Simulation summary

formula & space group & method & result \\
\hline
FrAg5Cl6 & No. 12 & r2SCAN+rVV10 & Fr-site Vzz -12.9 ×10²¹ V/m²; asymmetry parameter of the electric field gradient at Fr 0.08 \\
skutterudite LaPt4Ge12 & - & r2SCAN & La-site Vzz 0.00 ×10²¹ V/m²; Ge-site Vzz 5.87 ×10²¹ V/m²; asymmetry parameter of the electric field gradient at Ge 0.15; Ge NQCC (absolute value) 27.8 MHz; highest nuclear quadrupole resonance frequency of germanium 4.63 MHz \\
CsHg2UI6 & No. 148 & r2SCAN+U & Cs-site Vzz 0.96 ×10²¹ V/m²; asymmetry parameter of the electric field gradient at Cs 0.00; Cs NQCC (absolute value) 0.080 MHz; highest nuclear quadrupole resonance frequency of cesium 0.017 MHz; I-site Vzz 19.4 ×10²¹ V/m²; asymmetry parameter of the electric field gradient at I 0.04 \\
CsRbTiSe2S & No. 12 & r2SCAN+rVV10 & Cs-site Vzz -3.30 ×10²¹ V/m²; asymmetry parameter of the electric field gradient at Cs 0.50; Cs NQCC (absolute value) 0.274 MHz; highest nuclear quadrupole resonance frequency of cesium 0.057 MHz; Rb-site Vzz -2.64 ×10²¹ V/m²; asymmetry parameter of the electric field gradient at Rb 0.61 \\
sanguite (potassium trichloridocuprate(II)) & No. 14 & r2SCAN+U & K-site Vzz -1.41 ×10²¹ V/m²; asymmetry parameter of the electric field gradient at K 0.82; K NQCC (absolute value) 2.05 MHz; highest nuclear quadrupole resonance frequency of potassium 1.14 MHz; Cu-site Vzz -13.0 ×10²¹ V/m²; asymmetry parameter of the electric field gradient at Cu 0.03 \\
SrLa4Y3Se8 & No. 166 & r2SCAN+rVV10 & Sr-site Vzz 0.58 ×10²¹ V/m²; asymmetry parameter of the electric field gradient at Sr 0.00; Sr NQCC (absolute value) 4.25 MHz; highest nuclear quadrupole resonance frequency of strontium 0.709 MHz \\
Sr2Ca3Sb4 & P21/c & r2SCAN+rVV10 & Sr-site Vzz 4.63 ×10²¹ V/m²; asymmetry parameter of the electric field gradient at Sr 0.96; Sr NQCC (absolute value) 34.1 MHz; highest nuclear quadrupole resonance frequency of strontium 5.24 MHz \\
La2YIn & No. 123 & r2SCAN & La-site Vzz 12.4 ×10²¹ V/m²; asymmetry parameter of the electric field gradient at La 0.77; La NQCC (absolute value) 62.0 MHz; highest nuclear quadrupole resonance frequency of lanthanum 12.4 MHz; Y-site Vzz 3.20 ×10²¹ V/m²; asymmetry parameter of the electric field gradient at Y 0.00 \\
CuAtO3(OH) & No. 62 & r2SCAN+U & Cu-site Vzz -16.6 ×10²¹ V/m²; asymmetry parameter of the electric field gradient at Cu 0.12; Cu NQCC (absolute value) 88.2 MHz; highest nuclear quadrupole resonance frequency of copper 44.2 MHz; At-site Vzz -77.4 ×10²¹ V/m²; asymmetry parameter of the electric field gradient at At 0.29 \\
MoZn & P21/m & r2SCAN & Mo-site Vzz -5.82 ×10²¹ V/m²; asymmetry parameter of the electric field gradient at Mo 0.84; Mo NQCC (absolute value) 3.09 MHz; highest nuclear quadrupole resonance frequency of molybdenum 0.840 MHz; Zn-site Vzz -3.85 ×10²¹ V/m²; asymmetry parameter of the electric field gradient at Zn 0.98 \\
Nb2VIr9 & No. 123 & r2SCAN & Nb-site Vzz -0.07 ×10²¹ V/m²; asymmetry parameter of the electric field gradient at Nb 0.00; Nb NQCC (absolute value) 0.563 MHz; highest nuclear quadrupole resonance frequency of niobium 0.094 MHz; V-site Vzz -0.15 ×10²¹ V/m²; asymmetry parameter of the electric field gradient at V 0.00 \\
Rb2Hg3I8 & No. 8 & r2SCAN+rVV10 & Rb-site Vzz 2.53 ×10²¹ V/m²; asymmetry parameter of the electric field gradient at Rb 0.44; Rb NQCC (absolute value) 8.18 MHz; highest nuclear quadrupole resonance frequency of rubidium 4.22 MHz \\
Tl2CaHfO6 & No. 146 & r2SCAN & Ca-site Vzz 1.14 ×10²¹ V/m²; asymmetry parameter of the electric field gradient at Ca 0.00; Ca NQCC (absolute value) 1.13 MHz; highest nuclear quadrupole resonance frequency of calcium 0.242 MHz; Hf-site Vzz 7.08 ×10²¹ V/m²; asymmetry parameter of the electric field gradient at Hf 0.00 \\
Hf4O & No. 43 & r2SCAN & O-site Vzz -0.36 ×10²¹ V/m²; asymmetry parameter of the electric field gradient at O 0.39; O NQCC (absolute value) 0.225 MHz; highest nuclear quadrupole resonance frequency of oxygen 0.066 MHz \\
LaCrGeO5 & No. 55 & r2SCAN+U & La-site Vzz -12.3 ×10²¹ V/m²; asymmetry parameter of the electric field gradient at La 0.95; La NQCC (absolute value) 61.1 MHz; highest nuclear quadrupole resonance frequency of lanthanum 11.8 MHz; Cr-site Vzz 1.10 ×10²¹ V/m²; asymmetry parameter of the electric field gradient at Cr 0.05 \\
Tl6SeS2 & No. 157 & r2SCAN+rVV10 & Se-site Vzz -6.25 ×10²¹ V/m²; asymmetry parameter of the electric field gradient at Se 0.00; S-site Vzz -0.99 ×10²¹ V/m²; asymmetry parameter of the electric field gradient at S 0.00; S NQCC (absolute value) 1.66 MHz; highest nuclear quadrupole resonance frequency of sulfur 0.831 MHz \\